{"formula": "NaHP2O6", "sg": "C2/c", "xc": "r2SCAN shifted to the HSE06 gap", "RI at 589 nm (along b)": 1.47, "refractive index at 589 nm normal to the ab plane": 1.47, "n_a(589 nm)": 1.53}
{"formula": "Na3Sr2EuBiSb2", "sg": "Amm2", "xc": "r2SCAN+rVV10 shifted to the HSE06 gap", "n_a(589 nm)": 3.07, "RI at 589 nm (along b)": 3.11, "n (E ∥ c, λ = 589 nm)": 3.06}
{"formula": "TcH2Br6", "sg": "C2/c, no. 15", "xc": "r2SCAN+rVV10 shifted to the HSE06 gap", "refractive index at 589 nm for light polarized at 25° to a": 2.25, "refractive index at 589 nm in a direction 7° from the b axis": 2.32, "principal refractive index at 589 nm (axis inclined 18° to c)": 2.43}
{"formula": "Mn2NiLi2O6", "sg": "Cmce, no. 64", "xc": "r2SCAN+U shifted to the HSE06 gap", "n_a(589 nm)": 2.44, "RI at 589 nm (along b)": 2.39, "n (E ∥ c, λ = 589 nm)": 2.13}